Simulation summary

| Compound | Case | Theory | Remark | Core-level Zn 2p3/2 binding energy (from the vacuum level of the adsorbate-free surface, calibrated to one measured line) [eV] |
|---|---|---|---|---|
| hydroxylated wurtzite ZnO(0001) (5.6 bridging OH/nm²) | surface Zn atom (bonded to 4 O; 1.2 Å below the adsorbate-free surface's top heavy atom; one of 2 alike) beside the adsorbed product of the step O-H* + In(acac)3 → O-In(acac)2* + Hacac, coverage 0.92 per nm² | PBEsol ΔSCF on r²SCAN+rVV10 geometries | its lab check passed, but had no case like this; the slab has an unscreened polarization field; the slab's own field lowers the top's lines by roughly 0.2 eV against the substrate's; its calibration, in a metal, may not carry over; the product may have lower forms | 1024.30 |